DFT results

ScMnRhPt (F-43m, no. 216) was studied in DFT (r2SCAN), where its σ_abs/V for a small spherical nanoparticle in water at λ = 400–700 nm equals 20 μm²/μm³ and its σ_abs/V for a small spherical nanoparticle in water at λ = 700–1350 nm equals 5.6 μm²/μm³.
Within DFT (r2SCAN), Ti4GeC2As (P-6m2, no. 187) is found to have a σ_abs/V for a small spherical nanoparticle in water at λ = 400–700 nm of 13 μm²/μm³ and a σ_abs/V for a small spherical nanoparticle in water at λ = 700–1350 nm of 5.1 μm²/μm³.
Ca2MgPtAl3Ge2 (Amm2, no. 38) was studied in DFT (r2SCAN), where its σ_abs/V for a small spherical nanoparticle in water at λ = 400–700 nm equals 12 μm²/μm³ and its σ_abs/V for a small spherical nanoparticle in water at λ = 700–1350 nm equals 3.8 μm²/μm³.
Within DFT (r2SCAN), CaPdZnSn2 (I-4m2, no. 119) is found to have a σ_abs/V for a small spherical nanoparticle in water at λ = 400–700 nm of 15 μm²/μm³ and a σ_abs/V for a small spherical nanoparticle in water at λ = 700–1350 nm of 9.3 μm²/μm³.
Nb2CrB2 (P4/mbm) was studied in DFT (r2SCAN), where its σ_abs/V for a small spherical nanoparticle in water at λ = 400–700 nm equals 11 μm²/μm³ and its σ_abs/V for a small spherical nanoparticle in water at λ = 700–1350 nm equals 3.8 μm²/μm³.
Within DFT (r2SCAN), ScMgPdIn (F-43m, no. 216) is found to have a σ_abs/V for a small spherical nanoparticle in water at λ = 400–700 nm of 23 μm²/μm³ and a σ_abs/V for a small spherical nanoparticle in water at λ = 700–1350 nm of 6.3 μm²/μm³.
Within r²SCAN+rVV10, La3GaBr3 (Pm-3m, no. 221) is found to have a σ_abs/V for a small spherical nanoparticle in water at λ = 400–700 nm of 32 μm²/μm³ and a σ_abs/V for a small spherical nanoparticle in water at λ = 700–1350 nm of 10 μm²/μm³.
Within DFT (r2SCAN), CaPd2Bi (Pmmn, no. 59) is found to have a σ_abs/V for a small spherical nanoparticle in water at λ = 400–700 nm of 21 μm²/μm³ and a σ_abs/V for a small spherical nanoparticle in water at λ = 700–1350 nm of 7.5 μm²/μm³.
Within DFT (r2SCAN), LaCoNi2 (R-3m) is found to have a σ_abs/V for a small spherical nanoparticle in water at λ = 400–700 nm of 14 μm²/μm³ and a σ_abs/V for a small spherical nanoparticle in water at λ = 700–1350 nm of 4.6 μm²/μm³.
β-silver telluride was studied in DFT (r2SCAN), where its σ_abs/V for a small spherical nanoparticle in water at λ = 400–700 nm equals 8.6 μm²/μm³ and its σ_abs/V for a small spherical nanoparticle in water at λ = 700–1350 nm equals 1.8 μm²/μm³.
Within DFT (r2SCAN), IrGa2Al (Cmcm, no. 63) is found to have a σ_abs/V for a small spherical nanoparticle in water at λ = 400–700 nm of 13 μm²/μm³ and a σ_abs/V for a small spherical nanoparticle in water at λ = 700–1350 nm of 6.5 μm²/μm³.
RhPtZn4Si2 (P-6m2, no. 187) was studied in DFT (r2SCAN), where its σ_abs/V for a small spherical nanoparticle in water at λ = 400–700 nm equals 11 μm²/μm³ and its σ_abs/V for a small spherical nanoparticle in water at λ = 700–1350 nm equals 6.2 μm²/μm³.
Within DFT (r2SCAN), Ba3ScZn4 (P4/mmm, no. 123) is found to have a σ_abs/V for a small spherical nanoparticle in water at λ = 400–700 nm of 29 μm²/μm³ and a σ_abs/V for a small spherical nanoparticle in water at λ = 700–1350 nm of 6.7 μm²/μm³.
La2Ag6Al3 (P-62m, no. 189) was studied in DFT (r2SCAN), where its σ_abs/V for a small spherical nanoparticle in water at λ = 400–700 nm equals 24 μm²/μm³ and its σ_abs/V for a small spherical nanoparticle in water at λ = 700–1350 nm equals 4.3 μm²/μm³.
Ca2CoRu3Si4 (P-4m2) was studied in DFT (r2SCAN), where its σ_abs/V for a small spherical nanoparticle in water at λ = 400–700 nm equals 18 μm²/μm³ and its σ_abs/V for a small spherical nanoparticle in water at λ = 700–1350 nm equals 7.1 μm²/μm³.
Within DFT (r2SCAN), NiPd3Al4 (P4/mmm) is found to have a σ_abs/V for a small spherical nanoparticle in water at λ = 400–700 nm of 30 μm²/μm³ and a σ_abs/V for a small spherical nanoparticle in water at λ = 700–1350 nm of 2.8 μm²/μm³.
BaPd4Bi2 (I4/mcm, no. 140) was studied in DFT (r2SCAN), where its σ_abs/V for a small spherical nanoparticle in water at λ = 400–700 nm equals 19 μm²/μm³ and its σ_abs/V for a small spherical nanoparticle in water at λ = 700–1350 nm equals 8.8 μm²/μm³.
Pd2Pt4Ag (C2/m) was studied in DFT (r2SCAN), where its σ_abs/V for a small spherical nanoparticle in water at λ = 400–700 nm equals 13 μm²/μm³ and its σ_abs/V for a small spherical nanoparticle in water at λ = 700–1350 nm equals 2.3 μm²/μm³.
BaPd4P2 (Cmmm) was studied in DFT (r2SCAN), where its σ_abs/V for a small spherical nanoparticle in water at λ = 400–700 nm equals 20 μm²/μm³ and its σ_abs/V for a small spherical nanoparticle in water at λ = 700–1350 nm equals 9.1 μm²/μm³.
CaIrZnGa (Cmc21) was studied in DFT (r2SCAN), where its σ_abs/V for a small spherical nanoparticle in water at λ = 400–700 nm equals 19 μm²/μm³ and its σ_abs/V for a small spherical nanoparticle in water at λ = 700–1350 nm equals 5.7 μm²/μm³.
USiSe (I4/mmm, no. 139) was studied in DFT (r2SCAN), where its σ_abs/V for a small spherical nanoparticle in water at λ = 400–700 nm equals 13 μm²/μm³ and its σ_abs/V for a small spherical nanoparticle in water at λ = 700–1350 nm equals 7.1 μm²/μm³.
AgS (Cmcm, no. 63) was studied in DFT (r2SCAN), where its σ_abs/V for a small spherical nanoparticle in water at λ = 400–700 nm equals 8.9 μm²/μm³ and its σ_abs/V for a small spherical nanoparticle in water at λ = 700–1350 nm equals 22 μm²/μm³.
Within DFT (r2SCAN), HfRhAu (P4/nmm, no. 129) is found to have a σ_abs/V for a small spherical nanoparticle in water at λ = 400–700 nm of 9.7 μm²/μm³ and a σ_abs/V for a small spherical nanoparticle in water at λ = 700–1350 nm of 8.1 μm²/μm³.
NaCl-type lanthanum antimonide was studied in r²SCAN+rVV10, where its σ_abs/V for a small spherical nanoparticle in water at λ = 400–700 nm equals 11 μm²/μm³ and its σ_abs/V for a small spherical nanoparticle in water at λ = 700–1350 nm equals 4.9 μm²/μm³.